Hg4SeS3 (No. 31), (110) facet by r2SCAN+rVV10 -> VBM depth below vacuum 5.66 eV
TiO(SO4) (P4/n), (001) surface by r2SCAN+U -> VBM depth below vacuum 9.33 eV
PbVO3(OH) (No. 7), (010) facet by r2SCAN+rVV10 -> VBM depth below vacuum 5.47 eV
monoclinic Dy2O3 (C2/m), (20-1) surface by r2SCAN (remark: 4f levels left out) -> VBM depth below vacuum 6.45 eV